Calculated properties

* amorphous Ga-Zn-O with Ga:Zn = 1:1, Ga atom (bonded to 5 O; 3.50 Å from the defect) at an O vacancy (charge 0; the missing O was bonded to 1 Ga and 3 Zn; nearest metals Zn at 1.6 Å, Zn at 1.6 Å, Zn at 1.9 Å, Ga at 2.2 Å and Ga at 3.2 Å): r2SCAN (remark: not checked against measurements; a learned potential made the glass; with the core hole its sign may differ) initial-state Ga 1s core-level binding energy shift relative to the Ga average in the defect-free film 0.09 eV, initial-state contribution to the Ga 1s binding energy shift, referenced to the same atom with no defect present 0.11 eV
* amorphous Ga-Zn oxide (Ga:Zn = 2:1), Ga atom (bonded to 4 O; 3.74 Å from the defect) at an O vacancy with one H 2.3 Å away (charge -1; as H on metal; the missing O was bonded to 2 Ga and 1 Zn; the metals nearest to the vacant site are Zn at 1.2 Å, Ga at 1.7 Å, Ga at 2.5 Å, Ga at 3.0 Å and Ga at 3.1 Å): r2SCAN (remark: not checked against measurements; a learned potential made the glass; metals trap two of the electrons; without the cell's charged background, about 0.2 eV higher per unit of positive charge; with the core hole its sign may differ) initial-state Ga 1s core-level binding energy shift relative to the Ga average in the defect-free film -0.09 eV, initial-state contribution to the Ga 1s binding energy shift, referenced to the same atom with no defect present -0.13 eV
* amorphous In-Ga-Zn oxide (In:Ga:Zn = 2:1:3), Ga atom (bonded to 4 O; 2.98 Å from the defect) at interstitial H (charge +1; as a hydroxyl; nearest metals Zn at 2.4 Å, In at 2.5 Å, Zn at 2.7 Å, In at 2.7 Å and Ga at 3.0 Å): r2SCAN (remark: not checked against measurements; a learned potential made the glass; includes a lasting rearrangement of the glass; without the cell's charged background, about 0.2 eV higher per unit of positive charge; with the core hole its sign may differ) initial-state Ga 1s core-level binding energy shift relative to the Ga average in the defect-free film 0.11 eV, initial-state contribution to the Ga 1s binding energy shift, referenced to the same atom with no defect present -0.01 eV
* amorphous InGaZnO4, Ga atom (with a share of the trapped electrons; neighbours O at 1.89 and 1.95 Å; H at 1.62 Å; nearest metal In at 2.61 Å; 1.59 Å from the defect) at an O vacancy with one H 2.6 Å away (charge -1; as H on metal; the missing O was bonded to 1 In, 1 Ga and 1 Zn; the metals nearest to the vacant site are In at 1.5 Å, Ga at 1.6 Å, Ga at 2.6 Å, Ga at 3.5 Å and Ga at 3.6 Å): r2SCAN (remark: not checked against measurements; a learned potential made the glass; the structure isn't a minimum in HSE06; metals trap two of the electrons, and in HSE06 such forms are almost never as stable as charge +1; without the cell's charged background, about 0.2 eV higher per unit of positive charge; with the core hole its sign may differ) initial-state Ga 1s core-level binding energy shift relative to the Ga average in the defect-free film 0.05 eV, initial-state contribution to the Ga 1s binding energy shift, referenced to the same atom with no defect present 0.22 eV
* amorphous In-Ga-Zn oxide (In:Ga:Zn = 1:3:6), Ga atom (bonded to 4 O; 3.88 Å from the defect) at interstitial H (charge -1; as a hydroxyl; nearest metals Zn at 2.4 Å, Zn at 2.4 Å, Ga at 2.6 Å, In at 2.7 Å and Ga at 3.0 Å): r2SCAN (remark: not checked against measurements; a learned potential made the glass; metals trap two of the electrons, and in HSE06 such forms are almost never as stable as charge +1; includes a lasting rearrangement of the glass; without the cell's charged background, about 0.2 eV higher per unit of positive charge; with the core hole its sign may differ) initial-state Ga 1s core-level binding energy shift relative to the Ga average in the defect-free film -0.02 eV, initial-state contribution to the Ga 1s binding energy shift, referenced to the same atom with no defect present -0.10 eV
* amorphous Ga-Zn oxide (Ga:Zn = 1:2), Ga atom (bonded to 5 O; 3.55 Å from the defect) at an O vacancy (charge 0; the missing O was bonded to 4 Zn; nearest metals Zn at 1.5 Å, Zn at 1.6 Å, Zn at 1.9 Å, Zn at 2.2 Å and Zn at 3.1 Å): r2SCAN (remark: not checked against measurements; a learned potential made the glass; with the core hole its sign may differ) initial-state Ga 1s core-level binding energy shift relative to the Ga average in the defect-free film 0.18 eV, initial-state contribution to the Ga 1s binding energy shift, referenced to the same atom with no defect present 0.00 eV
* amorphous In-Ga oxide (In:Ga = 1:1), Ga atom (bonded to 4 O; 3.96 Å from the defect) at an O vacancy holding one H (charge +1; as H on metal; the missing O was bonded to 1 In and 2 Ga; nearest metals Ga at 1.6 Å, In at 2.2 Å, Ga at 2.8 Å, In at 3.4 Å and Ga at 3.6 Å): r2SCAN (remark: not checked against measurements; a learned potential made the glass; includes a lasting rearrangement of the glass; without the cell's charged background, about 0.2 eV higher per unit of positive charge; with the core hole its sign may differ) initial-state Ga 1s core-level binding energy shift relative to the Ga average in the defect-free film 0.28 eV, initial-state contribution to the Ga 1s binding energy shift, referenced to the same atom with no defect present -0.04 eV
* amorphous In-Ga-O with In:Ga = 1:5, Ga atom (bonded to 5 O; to 4 O without the defect; 3.16 Å from the defect) at an O vacancy with two H 4.0 and 5.8 Å away (charge +2; as one H on metal and a hydroxyl; the missing O was bonded to 3 Ga; the metals nearest to the vacant site are Ga at 2.1 Å, Ga at 2.2 Å, Ga at 2.6 Å, Ga at 2.8 Å and Ga at 3.0 Å): r2SCAN (remark: not checked against measurements; a learned potential made the glass; includes a lasting rearrangement of the glass; without the cell's charged background, about 0.2 eV higher per unit of positive charge; with the core hole its sign may differ) initial-state Ga 1s core-level binding energy shift relative to the Ga average in the defect-free film 0.47 eV, initial-state contribution to the Ga 1s binding energy shift, referenced to the same atom with no defect present 0.46 eV